{"compound": "ordered MoS0.5Se1.5", "space_group": "P3m1", "method": "DFT (PBE)", "remark": "doubtful: it includes the strain energy of another functional's geometry", "relative energy vs. P-6m2 ordering [meV atom⁻¹]": -2.593}
{"compound": "GeHfO4", "space_group": "P-3m1", "system": "P3m1 order with 25% unlike pairs", "method": "r2SCAN+rVV10", "relative energy vs. P-6m2 ordering [meV atom⁻¹]": 97.98}
{"compound": "NiCu", "space_group": "Pmmn", "method": "DFT (PBE)", "remark": "doubtful: it includes the strain energy of another functional's geometry", "relative energy vs. P-6m2 ordering [meV atom⁻¹]": 7.455}
{"compound": "CoAg", "space_group": "Pmmn", "method": "MACE-MPA-0 (machine-learned potential)", "relative energy vs. P-6m2 ordering [meV atom⁻¹]": -37.94}
{"compound": "WSSe", "space_group": "P3m1", "method": "vdW-DF-C09", "remark": "doubtful: it includes the strain energy of another functional's geometry", "relative energy vs. P-6m2 ordering [meV atom⁻¹]": -1.433}
{"compound": "MoSeTe", "space_group": "P6_3mc", "method": "PET-OMAD-S (machine-learned potential)", "remark": "doubtful: it includes the strain energy of another functional's geometry", "relative energy vs. P-6m2 ordering [meV atom⁻¹]": -7.679}
{"compound": "ordered Hf0.5Zr0.5N", "space_group": "P-1", "method": "PET-MAD-S 1.6 (machine-learned potential)", "relative energy vs. P-6m2 ordering [meV atom⁻¹]": 2.569}
{"compound": "Y2CdSe4", "space_group": "P3m1", "system": "P3m1 atomic arrangement with 50% mixed pairs", "method": "RPBE", "remark": "doubtful: it includes the strain energy of another functional's geometry", "relative energy vs. P-6m2 ordering [meV atom⁻¹]": 45.97}